| Crystal | Functional | Remark | Energy of the broken-symmetry singlet relative to the quintet [kJ/mol] |
|---|---|---|---|
| gaseous [Mo(OiPr)4]2 | ωB97M-V//PBE0-D3(BJ) | a ground state's spin is unsure | 13.7 |